compound; space group; system; theory; remark; result
antifluorite Na2S; Fm-3m; -; hybrid DFT (HSE06); -; calculated electronic band gap 3.55 eV
ordered Ga0.5Al0.5P; P-4m2, No. 115; -; DFT (r2SCAN); -; "ρ 3.23 g/cc; decomposition energy ΔE_d (compound minus competing phases) 4 meV atom⁻¹; cohesive energy E_c 3.94 eV per atom"
CuIn2AsTe2; I-4m2, No. 119; -; hybrid DFT (HSE06); -; "calculated direct band gap 0.60 eV; calculated band gap with SOC 0.41 eV; ρ 5.78 g/cc; decomposition energy ΔE_d (compound minus competing phases) 3 meV atom⁻¹"
(02-21) Sr9Ca17BeO27 surface; R3m, No. 160; -; DFT (r2SCAN); may be polar; specific surface energy 1.28 J m⁻²
Sc2Nb3Si3; Amm2, No. 38; -; r2SCAN+rVV10; -; mean atomic volume 17.2 A^3/atom
La3Co; Pnma, No. 62; -; DFT (r2SCAN); -; magnetic moment per atom 0.11 Bohr magnetons per atom
Rh18Zn10SnB8; Amm2; no spin; DFT (r2SCAN); -; E_f -0.47 eV per atom
In3AsTe3; Cm, No. 8; -; HSEsol; -; mean atomic volume 32.8 A^3/atom
UTc2Ni; P4/mmm; -; DFT (r2SCAN); -; magnetic moment per atom 0.00 Bohr magnetons per atom
In2Te2Se; Cc; (010) surface; r2SCAN+rVV10; -; specific surface energy 0.41 J m⁻²
Mg3In2Se6; R3, No. 146; neutral magnesium vacancy (V_{Mg}), in the magnesium-rich limit; r2SCAN+rVV10; -; formation enthalpy 4.21 eV
Tm2InTe; Cmcm, No. 63; -; r2SCAN+rVV10; -; formation energy E_f of the most favorable swap defect between two different elements 1.07 eV